Calculated properties

compound; space group; functional; result
C18H24CuN6O10; P-1; r²SCAN+rVV10; calculated band gap 1.63 eV
La3CuIn3; C2/m; DFT (r2SCAN); "mean Bader basin volume (La) 26.8 Å³; mean Bader basin volume (Cu) 22.1 Å³; mean Bader basin volume (In) 34.3 Å³"
YCu2F8; I422; DFT (r2SCAN); "electrons per atom (filled shells, Y 4d) 0.9; band centre from the Fermi level (filled shells, Y 4d) -4.20 eV; electrons per atom (filled shells, Cu 3d) 9.0; band centre from the Fermi level (filled shells, Cu 3d) -2.39 eV; electrons per atom (filled shells, F 2p) 5.6; band centre from the Fermi level (filled shells, F 2p) -3.48 eV"
Zr2Ga2Al; C2/m; DFT (r2SCAN); "electrons per atom (filled shells, Zr 4d) 3.1; band centre from the Fermi level (filled shells, Zr 4d) -1.70 eV; electrons per atom (filled shells, Ga 4s) 1.0; band centre from the Fermi level (filled shells, Ga 4s) -6.98 eV; electrons per atom (filled shells, Ga 4p) 2.4; band centre from the Fermi level (filled shells, Ga 4p) -2.89 eV"